Calculated properties

At the r2SCAN+rVV10 level, the reaction Si-O + HCl → Si-Cl + H-O of one molecule with one Si-O bond in borosilicate glass with four B to 15 Si (modelled as Si30B8O72) (at one 1.62 Å bond picked as typical, with the attacked Si bonded to 4 O, and the leaving O to 2 Si at an angle of 151° to the bond) (remark: the glass is a bond-switching model; rough, as the saddle's unstable mode wasn't resolved) shows a zero-point energy correction to the transition-state energy relative to the free gas and the empty glass of 0.09 eV.

At the r2SCAN+rVV10 level, the reaction Zn-O + H2 → Zn-H + H-O of one molecule with one Zn-O bond in amorphous InGaZnO4 (at one 2.05 Å bond picked for a low transition state, with the attacked Zn bonded to 4 O, and the leaving O to 2 Ga and 2 Zn at angles of 99°, 113° and 126° to the bond) (remark: a learned potential made the glass; other bonds change too; reducing the cations instead may be far more favourable) shows a zero-point energy correction to the transition-state energy relative to the free gas and the empty glass of 0.11 eV and a ΔE_ZPE for the reaction (starting from the free gas and the empty glass) of 0.21 eV.